{"formula": "C7 Pb1 Si6", "sg": "R3m", "xc": "r²SCAN", "ρ [g/cm3]": 4.811, "⟨d_NN⟩ [Å]": 1.898, "unit-cell edge length a [Å]": 3.164, "unit cell dimension c [Å]": 54.93, "average Pb-site bond length (4 nearest neighbors) [Å]": 2.164}